First-principles data

| compound | space group | case | method | remark | result |
|---|---|---|---|---|---|
| AsCaGeRu2 | #107 | - | optB86b-vdW | - | ΔEf -0.57 eV atom⁻¹ |
| TiZrGe | P4/nmm | - | r²SCAN | - | mean density of states in a window of roughly ±0.4 eV centred on EF 0.835 states/eV per atom; highest Γ-point phonon frequency of the simulation cell 272.4 cm-1 |
| MoO6TaV2 | #146 | - | HSE06 | doubtful | net spin moment 0.30 μ_B/atom |
| NaAg2BiBr4Cl2 | P1 | - | rVV10 | doubtful: it includes the strain energy of another functional's geometry | ΔEf -1.01 eV atom⁻¹ |
| ClF2K | #166 | - | PBEsol | - | mean atomic volume 23.0 Å3/atom |
| Pd3Ti2 | #12 | - | EAM (force field) | - | lowest optical-branch frequency at the BZ center (negative for an imaginary mode) 117.6 cm-1 |
| CHf2N2Ta2 | #44 | - | r²SCAN | - | lowest optical-branch frequency at the BZ center (negative for an imaginary mode) 111.6 cm-1 |
| Ag2CoCu | #123 | - | EAM (force field) | - | Hill-averaged shear modulus GH 43.17 GPa; Hill-averaged Young's modulus 117.0 GPa; elastic stiffness constant C11 206.4 GPa; elastic stiffness constant C12 81.14 GPa; elastic stiffness constant C13 120.3 GPa; elastic stiffness constant C33 158.3 GPa |
| K4Sb2Zn | #166 | - | AK13 | - | calculated Eg (direct) 2.989 eV |
| GeMn2 | #194 | biaxially strained by +1% in the (0001) plane | OFR2 | - | mean atomic volume 12.6 Å3/atom |
| ordered CdS0.4Se0.4Te0.2 | #44 | - | r2SCAN+rVV10 | doubtful | directionally averaged hole effective mass (harmonic mean) 0.290 m0 |
| CaK2S4Zr | #10 | - | BEEF-vdW | - | lowest optical-branch frequency at the BZ center (negative for an imaginary mode) 36.28 cm-1 |